breakdown of MoO$_2$(C$_2$H$_5$)I already adsorbed on molybdenum (110) into MoO$_2$I* and C$_2$H$_5$*; harmonic transition-state theory on optB88-vdW//rev-vdW-DF2 (remark: the same calculation in rev-vdW-DF2 missed its lab check on barriers; a bond is so stretched that an adsorbate may be little more than its pieces); log10 of the backward rate constant in s⁻¹ (300 °C, per site at unit coverages): 5.3
bare TiN(100) slab, reaction [C6H6N]* + MoCl5 → Cl* + [C6H6N]MoCl4 at a full inhibitor layer of aniline (bound by aniline → C6H6N* + ½ H2; 4.5 per nm²), surface cell area 1.78 nm²; rev-vdW-DF2//r2SCAN+rVV10 (remark: not checked against measurements; other bonds change too); reaction energy (from the separated reactants to the separated products): -0.37 eV
B-substituted wurtzite AlN (8.33% cation-site substitution), (0001) film with ε$_{xx}$ = ε$_{yy}$ = -3% in the film plane, one Al$_{44}$B$_4$N$_{48}$ SQS supercell, all dipoles reversed together via the layered hexagonal structure; DFT-LDA (remark: the same calculation in r2SCAN+rVV10 missed its lab check; real films switch at far lower fields); intrinsic coercive field from the path's steepest slope (forward): 52.2 MV/cm; intrinsic coercive field from the path's steepest slope (backward): 53.1 MV/cm
gas-phase dissociative ionization e⁻ + Ge(OH)(dmap) → Ge(OH) + dmap⁺ (rearranged) + 2 e⁻, dmap: 1-dimethylamino-2-propoxo; B2GP-PLYP-D3(BJ)//ωB97X-D3(BJ) (remark: not checked against measurements); thermochemical threshold energy at 0 K: 9.30 eV
bare Cu(111) surface, 3-hexyne adsorbed, surface cell area 0.88 nm², p = 10 Pa; transition-state theory on optB88-vdW//r2SCAN+rVV10 (remark: not checked against measurements); log10 of the equilibrium fractional coverage by the intact molecule, ignoring reactions (250 °C): -1.6
Ni$_2$Si in Pnma, No. 62, substitutional H (H_Si) in the off-centre configuration; r²SCAN; relaxation volume (192-site supercell): -4.6 Å³; distance from the defect atom to the nearest Ni atom: 1.79 Å; displacement of the H defect atom from the center of its site: 1.28 Å; Bader charge of the H defect atom: -0.21 e
Pt in Fm$\bar{3}$m, No. 225, free-standing [111] nanowire (d = 0.58 nm), 12 atoms per unit cell; r2SCAN on rescaled PBEsol geometries (remark: its moments gain little, and may vanish with more k-points); density of states at the Fermi level: 0.948 states/(eV atom)
CH$_2$CHC* on Si-terminated TaSi$_2$(10$\bar{1}$2); rev-vdW-DF2 (remark: this method missed its lab check; the surface itself rearranges); formation energy (against CH4(g) and H2(g)): 2.57 eV
alpha-quartz SiO$_2$, $\mathrm{Cu_{Si}}$, charge -2, spin 1/2, about C2 symmetry, nucleus: Si with 4 O at 1.56 to 1.65 Å, 3.12 Å from the atom with the most spin, mean of 2 alike; HSE (remark: the isotropic part lacks core polarization); isotropic ²⁹Si hyperfine coupling a: -3.96 MHz; axial ²⁹Si hyperfine coupling b (A∥ = a + 2b): -0.69 MHz
Ta in Im-3m, jump of one solute In atom into a neighboring Ta vacancy, 2.86 Å jump with fractional vector 0.5, 0.5, 0.5; r2SCAN + a wind-force scattering model (remark: this method missed its lab check; its sign is often wrong in transition metals); electron-wind coefficient K, the wind's effective charge times the resistivity (negative if pushed along the electron flow) (current along the jump): 82 μΩ cm
hydroxylated monoclinic ZrO$_2$($\bar{1}$11) (4.5 bridging OH per nm²) with adsorbed NF$_3$, intact molecule, surface coverage 0.75 nm^-2; rev-vdW-DF2//r2SCAN+rVV10 (remark: not checked against measurements; at best metastable, as a reacted form is lower in r2SCAN+rVV10); adsorption energy (negative if bound): -0.33 eV
lone Rh atom on free-standing graphene with a triangular tetravacancy (central C and its three neighbours missing) singly H-terminated at its 6 rim sites, at the saddle point for penetration through the sheet; r2SCAN+rVV10; distance from the sheet's mid-plane: 0.31 Å; Bader charge of Rh: 0.24 e; Hirshfeld moment of Rh: 0.08 μB; net spin moment: 1 μB; shortest Rh-H distance: 1.86 Å; shortest Rh-C distance: 1.99 Å
Sb substituting for one Rh atom 0.7 Å beneath the stepped Rh(211) surface; BEEF-vdW on rescaled rev-vdW-DF2 geometries (remark: the same calculation in rev-vdW-DF2 missed its lab check on pure metals); substitution energy (Sb taken from gaseous SbH3 minus 3/2 H2, Rh returned to solid Rh): -3.27 eV; segregation energy (from the like site 4.5 Å deep, negative if this site is favored): -1.59 eV
shorted MIM structure with VN(001) plates and a (001)-oriented P4mm PbTiO$_3$ insulator, 17 cation planes thick, ending in TiO2, rock-salt VN strained to fit the film, abrupt single-domain model, planes counted from the interface that the polarization points away from; r2SCAN+rVV10 (remark: not checked against measurements; the electrode is strained by up to 5.3%); out-of-plane polar cation-anion offset in cation plane 1: 0.34 Å; out-of-plane polar cation-anion offset in cation plane 2: 0.35 Å; out-of-plane polar cation-anion offset in cation plane 3: 0.30 Å; out-of-plane polar cation-anion offset in cation plane 4: 0.39 Å; out-of-plane polar cation-anion offset in cation plane 5: 0.30 Å; out-of-plane polar cation-anion offset in cation plane 6: 0.39 Å
bare α-Al2O3(0001), band of the rock of CH3 bonded to Si (mixed with the antisymmetric Si-C stretch of CH3 bonded to Si; the 3rd highest in wavenumber of 3 such; 2 modes per cell) at the reacting site after the step SiMe3(NMe2) → SiMe3* + NMe2*, 1.4 nm² cell; r2SCAN+rVV10 (remark: such values missed their lab check in r2SCAN+rVV10; the product may have lower forms); harmonic wavenumber of the band's lowest mode: 702 cm-1; harmonic wavenumber of the band's highest mode: 730 cm-1
t-HfO$_2$ (101) slab in vacuum (P42/nmc, 6 cation layers), indexed on a 3.6 × 3.6 × 5.2 Å cell, 1×2 cell, bare, doped with 2 La for Hf and 1 O vacancy per 89 Å² cell, dopants in the second cation layer; LDA on r2SCAN+rVV10 geometries (remark: the same calculation in r2SCAN+rVV10 missed its lab check; the doped film is only metastable; the doped film is only metastable with the dopants in the middle); segregation energy from the film's middle (negative if favorable): -0.603 eV per La